{"formula": "Cs2Ag2Cl", "sg": "P4/mmm", "xc": "vdW-DF3-opt2", "total magnetic moment per atom [Bohr magnetons per atom]": 0.0}